Computed values

Within PBEsol, randomly distributed Si_Ti substitutional defects in TiSi2 in Cmcm (concentration 36% on the titanium sublattice, 12.1 per 100 sites overall) (remark: the lattice partly rebuilt itself on relaxing; not fully relaxed) is found to have a typical nearest-neighbour Ti–Ti separation of 3.36 Å, a typical nearest-neighbor distance from Ti to Si of 2.55 Å and a typical nearest-neighbour Si–Si separation of 2.41 Å. Randomly distributed Al_Ti substitutional defects in TiAl in P4/mmm (concentration 6% on the titanium sublattice, 2.9 per 100 sites overall) was studied in PBEsol, where its typical nearest-neighbour Ti–Ti separation equals 2.78 Å, its typical nearest-neighbor distance from Ti to Al equals 2.79 Å and its typical nearest-neighbour Al–Al separation equals 2.78 Å. Antisite disorder in Al3Ti in I4/mmm (D022 structure, long-range order parameter 0.50, where 1 is ordered and 0 random) was studied in PBEsol (remark: a cell changed shape, which a film might not allow), where its typical nearest-neighbour Ti–Ti separation equals 2.83 Å, its typical nearest-neighbor distance from Ti to Al equals 2.73 Å and its typical nearest-neighbour Al–Al separation equals 2.76 Å.